M'-YTaO4, neutral oxygen monovacancy (V_O), μ_O at the O-rich limit by r2SCAN → formation energy 6.3 eV